Simulation summary

r2SCAN predicts that WC-type tantalum mononitride has a density ρ of 15.03 g/cc, a formation energy with respect to competing phases of 22 meV/atom, a cohesive energy Ec of 7.71 eV/atom and a DOS(EF) of 0.03 per eV per atom. As measured, TaN (hexagonal, P-62m) has a density of 14.1 g/cm³ (directly measured, not X-ray density) and a cohesive energy of 7.8 eV per atom (atomization enthalpy at 298 K, thermochemical cycle).

r2SCAN predicts that Zn5O4S (space group Pnma) has a density ρ of 6.18 g/cc, a formation energy with respect to competing phases of 259 meV/atom, a cohesive energy Ec of 3.41 eV/atom and a DOS(EF) of 0.04 per eV per atom.

r²SCAN+D4 predicts that hexagonal PtTe (space group P63mc) has a density ρ of 11.20 g/cc, a formation energy with respect to competing phases of 29 meV/atom and a DOS(EF) of 0.46 per eV per atom.

r2SCAN gives TlBaLaSc2S6 (space group Cc) a density ρ of 4.65 g/cc and a cohesive energy Ec of 5.15 eV/atom.

r2SCAN gives Cu3O (space group P42/nnm) a density ρ of 7.10 g/cc, a formation energy with respect to competing phases of 105 meV/atom and a cohesive energy Ec of 3.91 eV/atom.

r²SCAN+rVV10 gives Cs2BeGeTe4 (space group Cc) a density ρ of 4.80 g/cc, a formation energy with respect to competing phases of 6 meV/atom and a cohesive energy Ec of 3.15 eV/atom.

r2SCAN predicts that trigonal YGeI (space group P-3m1) has a density ρ of 5.21 g/cc, a formation energy with respect to competing phases of 94 meV/atom, a cohesive energy Ec of 4.20 eV/atom and a DOS(EF) of 0.33 per eV per atom.

r2SCAN predicts that tetragonal TiFe4Co4ZnGa2 (space group I-4m2) has a density ρ of 8.21 g/cc, a formation energy with respect to competing phases of 144 meV/atom, a cohesive energy Ec of 4.26 eV/atom and a DOS(EF) of 0.71 per eV per atom.

r2SCAN gives rhombohedral HfTa2N2 (space group R-3m) a density ρ of 14.92 g/cc, a formation energy with respect to competing phases of 100 meV/atom, a cohesive energy Ec of 7.66 eV/atom and a DOS(EF) of 0.37 per eV per atom.

r2SCAN predicts that NaGaSi7 (space group C2/m) has a density ρ of 2.69 g/cc and a cohesive energy Ec of 4.09 eV/atom.

r2SCAN gives Ca4NdO5 (space group I4/m) a density ρ of 4.48 g/cc, a formation energy with respect to competing phases of 71 meV/atom and a DOS(EF) of 0.19 per eV per atom.

r2SCAN predicts that BaAgScTe3 (space group Pnma) has a density ρ of 5.91 g/cc, a formation energy with respect to competing phases of -15 meV/atom and a cohesive energy Ec of 3.99 eV/atom.

r2SCAN gives Ca3Al2Sb4 (space group C2/c) a density ρ of 4.10 g/cc, a formation energy with respect to competing phases of 19 meV/atom and a cohesive energy Ec of 3.46 eV/atom.

r2SCAN gives monoclinic Al2O3 (aluminium oxide) (space group C2/m) a density ρ of 3.35 g/cc, a formation energy with respect to competing phases of 35 meV/atom and a cohesive energy Ec of 6.41 eV/atom. In experiments on Al2O3 (C2/m), the density is 3600 kg/m³, or 3.6 g/cm³ (θ, approximate value). In experiments on Al2O3 (phase not stated), the cohesive energy is 3077 kJ/mol, or 6.378 eV per atom (atomization enthalpy at 298 K, from tabulated formation and atomization enthalpies, thermochemical cycle).

r2SCAN gives tetragonal NaBa2Nb4O12 (space group P4/mmm) a density ρ of 5.54 g/cc, a formation energy with respect to competing phases of 23 meV/atom, a cohesive energy Ec of 6.42 eV/atom and a DOS(EF) of 0.17 per eV per atom.

r²SCAN+rVV10 gives NaTlSb4 (space group C2) a density ρ of 6.25 g/cc, a cohesive energy Ec of 2.54 eV/atom and a DOS(EF) of 0.009 per eV per atom.

vdW-DF3-opt2 gives trigonal Y4Te2Se3 (space group P-3m1) a density ρ of 5.70 g/cc, a formation energy with respect to competing phases of 87 meV/atom and a DOS(EF) of 0.28 per eV per atom.

r2SCAN gives hafnon (hafnium orthosilicate) a density ρ of 6.95 g/cc, a formation energy with respect to competing phases of -40 meV/atom and a cohesive energy Ec of 7.18 eV/atom. Measurements on it find a density of 7 g/cm³ (tetragonal, 298 K).

r2SCAN predicts that hexagonal Ti2MoC2N (space group P63/mmc) has a density ρ of 6.42 g/cc, a formation energy with respect to competing phases of 34 meV/atom, a cohesive energy Ec of 6.87 eV/atom and a DOS(EF) of 0.54 per eV per atom.

r2SCAN gives Sc2Mg3Ti2B12N (space group R3m) a density ρ of 3.52 g/cc, a formation energy with respect to competing phases of 38 meV/atom, a cohesive energy Ec of 5.83 eV/atom and a DOS(EF) of 0.17 per eV per atom.

r2SCAN gives Mn2CoSn (space group Imm2) a density ρ of 7.91 g/cc, a formation energy with respect to competing phases of 142 meV/atom, a cohesive energy Ec of 3.64 eV/atom and a DOS(EF) of 0.56 per eV per atom.

r2SCAN predicts that Ag4Cd4Ga3AlTe6Se6 (space group P1) has a density ρ of 5.63 g/cc, a formation energy with respect to competing phases of 35 meV/atom and a cohesive energy Ec of 2.88 eV/atom.

r2SCAN predicts that rhombohedral Nd3Mg2Sb3O14 (space group R-3m) has a density ρ of 6.34 g/cc and a formation energy with respect to competing phases of -29 meV/atom.

r2SCAN gives monoclinic Rb4Re2O9 (space group C2) a density ρ of 4.99 g/cc, a formation energy with respect to competing phases of 11 meV/atom and a cohesive energy Ec of 4.90 eV/atom.